RuSrTeO6 (space group P312) (-1.5% (0001) biaxial strain) was studied in PBEsol (remark: doubtful: the gap is so narrow that the bands may be crossed or inverted), where its theoretical bandgap equals 0.04 eV.
Within GAM, Pt7Ge3Si (space group P-6m2) is found to have a theoretical bandgap of 0.00 eV.
Within MS2, Mo6Ti7 (space group R-3m) is found to have a theoretical bandgap of 0.00 eV.
palmierite-type Nb2Ba3O8 (space group R-3m) (at a pressure of 1.5 GPa) was studied in M08-SO, where its theoretical bandgap equals 8.26 eV.
Within PBEsol, PtBaK2O4 (space group I-4m2) is found to have a theoretical bandgap of 0.00 eV.
Na2ZnBr2I2 (space group P1) was studied in HSE06, where its theoretical bandgap equals 4.46 eV.
Within LDA, FeIrZn4 (space group C2/m) is found to have a theoretical bandgap of 0.00 eV.
Within EV93, C8H8BrNTe2 (space group P21) is found to have a theoretical bandgap of 0.00 eV.
Within DD-r2SCANH, As2S3 (arsenious sulfide) (space group P21/m) is found to have a theoretical bandgap of 1.12 eV. As measured, As2S3 (monoclinic, P21/c) has a band gap of 2.5 eV.
Within rMS-RPBEl, Si2H2Cl4 (space group P21/c) is found to have a theoretical bandgap of 5.12 eV.
In4AlN3As2 (space group Cm) (on the lattice of In4AlN3P2) was studied in r2SCAN, where its theoretical bandgap equals 0.00 eV.
Within optB88-vdW, wurtzite HgTe (space group P63mc) is found to have a theoretical bandgap of 0.00 eV. Experiment gives HgTe (F-43m) a band gap of 0.0 eV (300 K).